| compound | symmetry | functional | remark | magnetic moment [μB per atom] |
|---|---|---|---|---|
| TaIrSe₄ | Pmn2₁ | r²SCAN+rVV10 | - | 0.00 |
| BiGaZrO₅ | I4/mmm | r²SCAN+rVV10 | - | 0.00 |
| AlTi₃N₅ | Cmcm | DFT-r2SCAN | - | 0.00 |
| LiHf₄B₆ | P6̄m2 | DFT-r2SCAN | the magnetic order is undecided | 0.05 |
| Ca3RhBi3 | R-3m | DFT-r2SCAN | - | 0.00 |
| ZrWS₅ | P1 | r²SCAN+rVV10 | - | 0.00 |
| SrSc₃As₃ | Pnma | DFT-r2SCAN | - | 0.00 |
| AlVO₄ | Cmcm | DFT-r2SCAN | - | 0.00 |
| Co₂NbSi | Cm | DFT-r2SCAN | - | 0.00 |
| RuB₃ | I4/mmm | DFT-r2SCAN | - | 0.00 |
| Ca₃Sb | P4/nmm | DFT-r2SCAN | the magnetic order is undecided | 0.01 |
| Mo5Mn6Si8 | Pnma | DFT-r2SCAN | the magnetic order is undecided | 0.78 |